formula & space group & system & functional & remark & result \\
\hline
Cu3Au-type MgPt$_{3}$ & - & neutral V$_{\mathrm{Mg}}$ defect, supercell size: 32 atoms & HSEsol & - & density of electronic states g(E) within roughly 0.4 eV on either side of the Fermi level 0.657 states/eV per atom \\
LaIrPdAs2 & P4/nmm & - & r²SCAN+SOC & - & density of electronic states g(E) within roughly 0.4 eV on either side of the Fermi level 0.423 states/eV per atom \\
Pb$_{6}$S$_{5}$Se & Pmmm, no. 47 & Sb$_{\mathrm{S}}$ defect (site 3 of 3), site fraction 1/10 & r2SCAN & doubtful & net spin magnetisation per cell 0.111 Bohr magnetons; largest on-site spin moment 0.034 Bohr magnetons \\
BiGeY & Cmcm, no. 63 & (001) facet, 8.3 Å thick & HSE06 & - & work function 3.7 eV \\
SbSe$_{4}$Sn$_{2}$ & Fdd2, no. 43 & (100) facet, 3.5 Å thick & HSE06 & doubtful: the k-mesh, or the interpolation on it, may be too coarse & work function 5.3 eV \\
AlCo$_{2}$Zr$_{2}$ & Immm, no. 71 & (010) facet, 7.8 Å thick & r2SCAN & - & specific surface energy 2.2 J/m2 \\
FeGaMnNi & F$\bar{4}$3m, no. 216 & - & PBEsol & - & min. optical phonon freq. at Γ (imag. as negative) 212.7 1/cm \\
Al$_{3}$CuNi$_{2}$ & P2$_{1}$/m, no. 11 & neutral V$_{\mathrm{Ni}}$ defect (site 1 of 2), supercell size: 24 atoms & HISS & - & density of electronic states g(E) within roughly 0.4 eV on either side of the Fermi level 0.212 states/eV per atom \\
AsGaHf$_{4}$N$_{2}$ & P$\bar{6}$m2, no. 187 & - & r2SCAN & - & density of electronic states g(E) within roughly 0.4 eV on either side of the Fermi level 0.285 states/eV per atom \\
Pt5Au & P4/mmm & Ni substituting for Pt (site 3 of 3), 1 in 20 & r²SCAN+rVV10 & - & ΔE$_{sub}$ -0.3 eV \\
Al2CS & P-4m2 & Ge substituting for C, 1 in 8 & HSE06 & - & calculated gap between the highest occupied and lowest unoccupied levels 0.499 eV \\
Ag2HgGeS3Se & Cm & - & PET-OMat-S (machine-learned potential) & - & modulus of rigidity (Hill average) 16.00 GPa; VRH Young's modulus 43.30 GPa; ν$_{H}$ 0.353; longitudinal wave speed c$_{L}$ in a polycrystal 3.551 km s⁻¹; shear sound speed (polycrystalline) 1.692 km s⁻¹; elastic-constant Debye temperature T$_{D}$ 194.6 K \\